{"formula": "a-InGaZnO4 (low density, 4.75 g/cc)", "case": "In atom (bonded to 5 O at 2.06 to 2.23 Å), quenched structure 1, no defects", "xc": "HSE06 on r2SCAN geometries", "remark": "such values missed their lab check, which had only other elements; a learned potential made the glass", "indium-115 quadrupolar coupling C_Q [MHz]": 453}
{"formula": "diamond cubic Si", "sg": "Fd-3m", "case": "Au on Si's site next to C on Si's site, charge -1, spin 1, about C3v symmetry, nucleus: Si with 4 Si at 2.36 to 2.37 Å, 5.97 Å from the atom with the most spin, mean of 6 alike", "xc": "r2SCAN on HSE06 geometries", "∫(ρ↑ − ρ↓) dV over the atom's Voronoi cell [electrons]": 0.035}
{"formula": "wurtzite Al0.75Sc0.25N with Mg on 8.33% of the cation sites and Ti on 8.33% of the cation sites", "case": "stress-free, one quasi-random Al28Sc12Ti4Mg4N48 cell, single domain", "xc": "PBEsol", "remark": "not checked against measurements", "stiffness tensor element c11 [GPa]": 287, "stiffness tensor element c12 [GPa]": 146, "stiffness tensor element c13 [GPa]": 131, "stiffness tensor element c33 [GPa]": 172, "stiffness tensor element c44 [GPa]": 95}
{"formula": "aqueous cleavage of the Si-O bond of Si(OSi(OH)3)F2-OSi(OH)3 (a cluster model of SiO2) by HF", "case": "3 additional explicit water molecules, 1 M etchant, associative mechanism", "xc": "LC-ωPBE-D3(BJ)/SMD//B3LYP-D4", "remark": "this method missed its lab check; in ωB97M-V/SMD it lies below a neighboring minimum, so is no barrier from that side", "TS2 free energy referenced to the free reactants (H-transfer step, T = 25 °C) [kJ mol⁻¹]": 24.5}